Calculated properties

Q: What does HSE06 hybrid DFT give for a •Al≡N3 dangling bond with an added H, near the interface of Si3N4 on polar-face Al0.25Ga0.75N (within Al0.25Ga0.75N at 0.7 Å from interface 1, formed by Si3N4 and the metal-polar (0001) surface of Al0.25Ga0.75N) (remark: one site in one model; a lower structure may be missing; not checked against measurements)?
A: The dissociation energy to interstitial H 5.8 Å inside the Al0.25Ga0.75N, Fermi level at the middle of the Al0.25Ga0.75N band gap is 0.10 eV and the H binding energy, interstitial reference 5.8 Å into the Al0.25Ga0.75N (positive = bound), n-type limit with E_F at the Al0.25Ga0.75N CBM is 2.37 eV.